First-principles data

With r²SCAN, we obtain for a neutral Ru vacancy in Ti2MoRu in P4/mmm (32-atom cell) a mean outward shift of the defect site's first shell of neighbours of -0.027 Å and a largest shift of a host atom of 0.038 Å. With r²SCAN, we obtain for neutral antisite aluminum on the germanium sublattice (AlGe) in cubic AlCo2Ge in Fm-3m, no. 225 (cell size N_atoms = 32) a mean outward shift of the defect site's first shell of neighbours of 0.023 Å and a largest shift of a host atom of 0.028 Å. Calculations on a neutral vacancy on the sulfur sublattice (VS) (site 3 of 6) in trigonal ordered Cd0.25Zn0.75S0.75Se0.25 in P3m1, no. 156 (cell size N_atoms = 48) with HSE06 yield a mean outward shift of the defect site's first shell of neighbours of -0.209 Å and a largest shift of a host atom of 0.851 Å. With PBEsol, we obtain for a neutral Ga vacancy in CuZn2GaSe4 in R3m (32-atom cell) a mean outward shift of the defect site's first shell of neighbours of -0.185 Å and a largest shift of a host atom of 0.257 Å. With r²SCAN, we obtain for a neutral vacancy on the indium sublattice (VIn) (11-fold site) in tetragonal In5PtZr in P4/mmm, no. 123 (cell size N_atoms = 28) a mean outward shift of the defect site's first shell of neighbours of -0.075 Å and a largest shift of a host atom of 0.363 Å. Calculations on neutral antisite gold on the zinc sublattice (AuZn) in rhombohedral AgAlAu4Zn2 in R-3m, no. 166 (cell size N_atoms = 32) with r²SCAN (remark: doubtful: a label or description may not fit the structure that was computed) yield a mean outward shift of the defect site's first shell of neighbours of 0.035 Å. Calculations on a neutral vacancy on the silver sublattice (VAg) in monoclinic AgB2Ba2O6 in C2/m, no. 12 (cell size N_atoms = 66) with r²SCAN yield a mean outward shift of the defect site's first shell of neighbours of 0.320 Å and a largest shift of a host atom of 0.335 Å. Calculations on a neutral Na vacancy (4-fold site) in Na2CaP2O7 in P-1 (48-atom cell) with PBEsol yield a mean outward shift of the defect site's first shell of neighbours of 0.153 Å and a largest shift of a host atom of 0.201 Å. Calculations on neutral antisite platinum on the indium sublattice (PtIn) in hexagonal Hf6In2Pt in P-62m, no. 189 (cell size N_atoms = 27) with r²SCAN yield a mean outward shift of the defect site's first shell of neighbours of -0.082 Å and a largest shift of a host atom of 0.287 Å. Calculations on a neutral vacancy on the tellurium sublattice (VTe) (site 1 of 4) in monoclinic Cd7SSe2Te4 in Cm, no. 8 (cell size N_atoms = 28) with r²SCAN yield a mean outward shift of the defect site's first shell of neighbours of -0.369 Å and a largest shift of a host atom of 0.967 Å. With r²SCAN, we obtain for a neutral Te-on-Zr antisite (next to 12 Zr) in Zr7Te in Fm-3m (32-atom cell) a mean outward shift of the defect site's first shell of neighbours of 0.071 Å and a largest shift of a host atom of 0.071 Å. With r2SCAN+D3(BJ), we obtain for a neutral Se-on-Ga antisite in In3GaTeSe3 in Pmn21 (32-atom cell) a mean outward shift of the defect site's first shell of neighbours of 0.257 Å and a largest shift of a host atom of 1.046 Å.